DFT results

Within r2SCAN, a (131)-oriented surface of tantalum manganese silicide (TaMnSi) (space group #189) (remark: on the MnSi side of (131), with the saddle 0.68 eV below the gas) is found to have a r2SCAN H2(g) dissociative chemisorption barrier of 0 eV.

Within r2SCAN, Zn2SnSiP4 (space group #82) is found to have a ρ of 4.03 g cm⁻³, an energy relative to competing phases of 9 meV/atom and a cohesive energy of 3.38 eV atom⁻¹.

Within r2SCAN, the (331) surface of HoRh2 (space group Fd-3m) is found to have a surface energy of 1.9 J/m^2.

zirconium ruthenium antimonide (Zr5RuSb2) (space group #60) was studied in PBEsol, where its cell volume per atom equals 21 Å³ per atom.

barium yttrium copper oxide (Ba7YCu16O16) (space group #121) was studied in r2SCANh, where its ρ equals 6.02 g cm⁻³ and its energy relative to competing phases equals 80 meV/atom.

Within r2SCAN, a neutral vacancy on the Si sublattice in V3Si2O8 (space group #64) (in the silicon-rich limit) is found to have a defect formation energy of 5.0 eV.

Within r2SCAN, a (10-12)-oriented surface of zirconium germanide (Zr5Ge4) (space group #193) is found to have an electron work function of 3.5 eV.

A (001)-oriented surface of hafnium tantalum nitride (HfTa2N) (space group #129) was studied in PET-MAD, on structures that it relaxed and DFT didn't (remark: on (001), O next to Hf, H to Hf and N), where its MLIP activation barrier E_a for dissociation of adsorbed H2O at MLIP-optimized geometries equals 0.27 eV and its energy of the H2O dissociation transition state, optimised and evaluated with a machine-learned interatomic potential equals -0.45 eV.

Within r2SCAN, titanium silicide (Ti2Si) (space group #194) is found to have an elastic shear modulus of 94 GPa and a Young's modulus E of 233 GPa.

copper zinc aluminum selenide (CuZn2AlSe4) (space group #82) was studied in r2SCAN+rVV10, where its ρ equals 5.09 g cm⁻³, its energy relative to competing phases equals 2 meV/atom and its cohesive energy equals 3.54 eV atom⁻¹.

A (010)-oriented surface of barium tin oxide (Ba4Sn2O) (space group #11) was studied in r2SCAN, where its adsorption energy of the undissociated N2 molecule with the r²SCAN meta-GGA equals -0.85 eV.

A (3-2-12)-oriented surface of La-Ga compound La3Ga4 (space group #148) was studied in r2SCAN, where its electron work function equals 3.1 eV.

the La-Ga-Bi compound La5Ga2Bi (space group #140) was studied in r2SCAN+rVV10, where its net magnetization equals 0.1 μB per atom.

praseodymium platinum boride (PrPt4B) (space group #191) was studied in r2SCAN, where its ρ equals 15.55 g cm⁻³, its energy relative to competing phases equals 3 meV/atom and its DOS at the Fermi level equals 0.28 per eV per atom.

TiPt12In3 (space group Im-3m) was studied in r2SCAN, where its formation energy per atom equals -0.6 eV atom⁻¹.

Within r2SCAN+D4, SbTeSe (space group #12) is found to have an elastic shear modulus of 13 GPa and a Young's modulus E of 32 GPa.